Calculations on rhombohedral SrCa₃Hf₄Sb₈ (No. 166) with DFT (LDA) (remark: doubtful: it includes the strain energy of another functional's geometry) yield a mixing energy relative to CaHfSb₂ and SrHfSb₂ in the R3̄m structure of 4.678 meV atom⁻¹.